DFT results

regular Si atom (as a self-trapping site) near the interface of SiO2 on the polar faces of 4H-SiC, 5.3 Å into the amorphous SiO2 from interface 2, the C face, (000-1), of 4H-SiC against SiO2, at a site bonded to 4 O by hybrid DFT (HSE06) (remark: one site in one model) → net spin polarization N↑ − N↓ in charge state 0 0.00 Bohr magnetons
C on O's site with added H near the interface of amorphous HfO2 on amorphous In3GaZn2O8, 6.4 Å into the amorphous In3GaZn2O8 from interface 2 by hybrid DFT (HSE06) (remark: one site in one model; the passivant doesn't stay bonded at the defect) → net spin polarization N↑ − N↓ in charge state +5 0.00 Bohr magnetons
interstitial O near SiO2 on Si-strained Si0.5Ge0.5(001), 0.9 Å into the Si0.5Ge0.5 from interface 2, bonded to 2 Si at charge 0, bonded to 2 Si at charge -2 by hybrid DFT (HSE06) (remark: one site in one model; the defect moves or rebonds away from this site) → net spin polarization N↑ − N↓ in charge state 0 0.00 Bohr magnetons, length of the shortest bond formed by the O atom, with Si, charge state 0 1.623 Å, q_IAO(O), charge state 0 -0.92 e
silicon vacancy close to the Si(001)/Si2N2O interface, 2.1 Å into the Si from interface 2, at a site bonded to 4 Si by hybrid DFT (HSE06) (remark: one site in one model) → net spin polarization N↑ − N↓ in charge state +2 0.00 Bohr magnetons, d(Si–Si), shortest across the vacancy in the +2 charge state 2.57 Å
O interstitial close to the Si(001)/Al2O3 interface, 5.2 Å into the amorphous Al2O3 from interface 2, the lower (001) face of Si against Al2O3, bonded to 2 Al + 1 O at charge 0, bonded to 3 Al at charge -2 by hybrid DFT (HSE06) (remark: one site in one model) → net spin polarization N↑ − N↓ in charge state 0 0.00 Bohr magnetons, shortest bond length of the O atom, to O, charge state 0 1.444 Å, q_IAO(O), charge state 0 -0.43 e
one Cl atom on a free-standing trigonal prismatic (1H) WSe2 monolayer with one top-plane Se atom removed, at the transition state for passing through by RPBE-D3(0) on r2SCAN+rVV10 geometries (remark: bonds of the sheet break open) → total spin magnetic moment 1 Bohr magnetons
nitrogen on the oxygen site with added hydrogen near the interface of a-SiO2 on a-InGaZnO4, 1.3 Å into the amorphous InGaZnO4 from interface 1 by hybrid DFT (HSE06) (remark: one site in one model; the passivant doesn't stay bonded at the defect; its depth differs with its charge) → net spin polarization N↑ − N↓ in charge state +1 1 Bohr magnetons, Hirshfeld spin on the main spin-bearing atom, N, q = +1 0.81 Bohr magnetons
O vacancy near the a-Al2O3/ZnO(11-20) interface, 5.3 Å into the amorphous Al2O3 from interface 1, at a site bonded to 3 Al by hybrid DFT (HSE06) (remark: one site in one model) → net spin polarization N↑ − N↓ in charge state +2 0.00 Bohr magnetons, d(Al–Al), shortest across the vacancy in the +2 charge state 3.32 Å
interstitial O near SiO2 on Si-strained Si0.75Ge0.25(110), 8.7 Å into the Si0.75Ge0.25 from interface 1, bonded to 2 Si at charge 0 by hybrid DFT (HSE06) (remark: one site in one model) → net spin polarization N↑ − N↓ in charge state 0 0.00 Bohr magnetons, length of the shortest bond formed by the O atom, with Si, charge state 0 1.613 Å, q_IAO(O), charge state 0 -0.92 e
H-decorated V_O near the interface between SiO2 and the polar GaN surfaces, 1.2 Å into the amorphous SiO2 from interface 1, the Ga face, (0001), of GaN against SiO2 by hybrid DFT (HSE06) (remark: one site in one model) → net spin polarization N↑ − N↓ in charge state +1 0.00 Bohr magnetons, length of the shortest bond formed by the H atom, with Ga, charge state +1 1.548 Å, q_IAO(H), charge state +1 -0.11 e
oxygen vacancy near the interface between Al2O3 and As-terminated In0.5Ga0.5As(001), 1.8 Å into the amorphous Al2O3 from interface 1, the upper As-terminated (001) face of In0.5Ga0.5As against Al2O3, at a site bonded to 4 Al by hybrid DFT (HSE06) (remark: one site in one model) → net spin polarization N↑ − N↓ in charge state 0 0.00 Bohr magnetons, d(Al–Al), shortest across the vacancy in the 0 charge state 2.56 Å
oxygen vacancy with incorporated nitrogen near the interface between amorphous La2O3 and the amorphous SiO2 beneath it, 1.8 Å into the amorphous La2O3 from interface 1 by hybrid DFT (HSE06) (remark: one site in one model; the passivant doesn't stay bonded at the defect; the defect moves or rebonds away from this site; its depth differs with its charge) → net spin polarization N↑ − N↓ in charge state +5 0.00 Bohr magnetons, length of the shortest bond formed by the N atom, with O, charge state +5 1.229 Å, q_IAO(N), charge state +5 0.31 e
O_i point defect near the interface of a-Al2O3 on a-In3GaZn2O8, 6.2 Å into the amorphous In3GaZn2O8 from interface 2, bonded to 1 In + 2 O at charge +2, bonded to 2 In + 1 Zn at charge -2 by hybrid DFT (HSE06) (remark: one site in one model) → net spin polarization N↑ − N↓ in charge state 0 0.00 Bohr magnetons, shortest bond length of the O atom, to O, charge state 0 1.448 Å, q_IAO(O), charge state 0 -0.47 e
an O vacancy near the interface of amorphous La2O3 on amorphous HfO2, 1.2 Å into the amorphous La2O3 from interface 1, at a site bonded to 1 Hf + 3 La by hybrid DFT (HSE06) (remark: one site in one model) → net spin polarization N↑ − N↓ in charge state +1 1 Bohr magnetons, d(La–La), shortest across the vacancy in the +1 charge state 3.46 Å, Hirshfeld spin on the main spin-bearing atom, Hf, q = +1 0.30 Bohr magnetons
an O vacancy with added H near the interface of HfO2 on Si(001), 6.5 Å into the amorphous HfO2 from interface 1, the upper (001) face of Si against HfO2 by hybrid DFT (HSE06) (remark: one site in one model) → net spin polarization N↑ − N↓ in charge state +1 0.00 Bohr magnetons, length of the shortest bond formed by the H atom, with Hf, charge state +1 2.049 Å, q_IAO(H), charge state +1 -0.29 e
V_Ga near the interface of pseudomorphic Al0.25Ga0.75N on GaN(0001), 1.0 Å into the GaN from interface 1, the Ga face, (0001), of GaN against Al0.25Ga0.75N, at a site bonded to 4 N by hybrid DFT (HSE06) (remark: one site in one model; the defect moves or rebonds away from this site) → net spin polarization N↑ − N↓ in charge state +2 1 Bohr magnetons, d(N–N), shortest across the vacancy in the +2 charge state 1.43 Å, Hirshfeld spin on the main spin-bearing atom, N, q = +2 0.43 Bohr magnetons
P on Ge's site with added H near the interface of pseudomorphic Si0.5Ge0.5 on Si(001), 3.5 Å into the Si0.5Ge0.5 from interface 1 by hybrid DFT (HSE06) (remark: one site in one model; the passivant doesn't stay bonded at the defect) → net spin polarization N↑ − N↓ in charge state +2 0.00 Bohr magnetons
single NO molecule on suspended graphene with one H-terminated nanopore (one six-atom ring missing, one H on each of 6 rim atoms), chemisorbed by rev-vdW-DF2 on r2SCAN+rVV10 geometries (remark: bonds of the sheet break open; the molecule pulls one of the sheet's atoms from its place; one such state, which may not be the lowest) → total spin magnetic moment 0.98 Bohr magnetons
a Ga vacancy near the interface of Si3N4 on the polar faces of Al0.25Ga0.75N, 3.2 Å into the Al0.25Ga0.75N from interface 1, the metal face, (0001), of Al0.25Ga0.75N against Si3N4, at a site bonded to 4 N by hybrid DFT (HSE06) (remark: one site in one model) → net spin polarization N↑ − N↓ in charge state -2 1 Bohr magnetons, d(N–N), shortest across the vacancy in the -2 charge state 3.49 Å, Hirshfeld spin on the main spin-bearing atom, N, q = -2 0.74 Bohr magnetons
O_i point defect near the interface of a-HfO2 on a-SiO2, 1.3 Å into the amorphous HfO2 from interface 1, bonded to 3 Hf at charge +1, bonded to 1 Hf + 1 Si at charge -2 by hybrid DFT (HSE06) (remark: one site in one model; the defect moves or rebonds away from this site) → net spin polarization N↑ − N↓ in charge state 0 0.00 Bohr magnetons, length of the shortest bond formed by the O atom, with Hf, charge state 0 2.028 Å, q_IAO(O), charge state 0 -0.77 e
regular O atom (as a self-trapping site) near the interface of amorphous Al2O3 on amorphous InGaZn4O7, 5.6 Å into the amorphous InGaZn4O7 from interface 1, at a site bonded to 1 In + 2 Zn by hybrid DFT (HSE06) (remark: one site in one model) → net spin polarization N↑ − N↓ in charge state 0 0.00 Bohr magnetons
O interstitial close to the Si(111)/SiO2 interface, 0.7 Å into the Si from interface 2, bonded to 2 Si at charge 0, bonded to 2 Si at charge -2 by hybrid DFT (HSE06) (remark: one site in one model; its rebonding leaves an atom further out short of a bond; its depth differs with its charge) → net spin polarization N↑ − N↓ in charge state -1 1 Bohr magnetons, length of the shortest bond formed by the O atom, with Si, charge state -1 1.660 Å, q_IAO(O), charge state -1 -0.93 e, Hirshfeld spin on the main spin-bearing atom, Si, q = -1 0.39 Bohr magnetons